formula & case & functional & remark & result \\
\hline
gaseous SiHBrI & name: bromoiodosilyl radical & ωB97X-D3(BJ) & - & Hirshfeld spin population on the Br atom 0.12; Hirshfeld spin population on the I atom 0.15 \\
gaseous SiHBrI2⁺ & doublet, rearranged, cation of: bromodiiodosilane & ωB97X-D3(BJ) & - & Hirshfeld spin population on the Br atom 0.00; Hirshfeld spin population on each I atom 0.50 \\
gaseous CCl2BrI⁺ & doublet, cation of: bromodichloroiodomethane & ωB97X-D3(BJ) & the ion is at best metastable & Hirshfeld spin population on the Br atom 0.34; Hirshfeld spin population on the I atom 0.64 \\
gaseous CH2BrI⁺ & doublet, rearranged, cation of: bromoiodomethane & ωB97X-D3(BJ) & - & Hirshfeld spin population on the Br atom 0.35; Hirshfeld spin population on the I atom 0.64 \\